compound & space group & theory & result \\
\hline
K$_5$AgI$_6$ & C2/m & r2SCAN+rVV10 & energy of formation -1.42 eV per atom \\
La$_2$MnPt$_4$Sn$_3$ & P-4m2 & r²SCAN & electrons per atom (filled shells, Pt 5d) 9.1; band centre from the Fermi level (filled shells, Pt 5d) -3.49 eV; electrons per atom (filled shells, Sn 5s) 1.4; band centre from the Fermi level (filled shells, Sn 5s) -8.02 eV; electrons per atom (filled shells, Sn 5p) 2.8; band centre from the Fermi level (filled shells, Sn 5p) -3.33 eV \\
Na$_3$Sr(BO$_3$)$_2$ & P-3m1 & r²SCAN & nearest neighbours (B–O) 1.36 Å; nearest neighbours (Na–O) 2.33 Å; nearest neighbours (Sr–O) 2.47 Å; nearest neighbours (Na–B) 2.73 Å \\
CaIn$_2$P$_2$ & R-3m & r2SCAN+rVV10 & electron mass (in the ab plane) 0.36 m_e; electron mass (along c) 0.20 m_e \\
LiCeIBr$_4$ & C2/m & r2SCAN+rVV10 & calculated least direct gap with spin-orbit coupling 0.87 eV \\
NaGaCr4S8 & F-43m & r²SCAN & quadrupole coupling size (Ga) 0.778 MHz; highest NQR line (Ga) 0.389 MHz; field gradient Vzz (Cr) -0.73 ×10²¹ V/m²; field gradient's asymmetry (Cr) 0.21; quadrupole coupling size (Cr) 2.63 MHz; highest NQR line (Cr) 1.33 MHz \\
Ba$_3$CoScO$_6$ & R-3c & r2SCAN+U & electron mass (in the ab plane) 7.7 m_e; electron mass (along c) 3.8 m_e \\
Mg$_3$NbRh$_4$ & I4/mmm & r²SCAN & volume 15.0 Å³ per atom \\
Sr$_2$RhCu$_2$ & Immm & r²SCAN & interband ε2 (3 eV) 8.6; interband ε2 (5 eV) 4.1 \\
BaCuFeCmO5 & P4mm & r2SCAN+U & mean electron mass 1.10 electron masses \\
Sr$_4$Pd$_4$O$_{11}$ & Pm & r²SCAN & volume 13.0 Å³ per atom \\
C$_{22}$H$_{32}$N$_2$O$_{11}$ & P1 & r2SCAN+rVV10 & mean electron mass 6.90 electron masses \\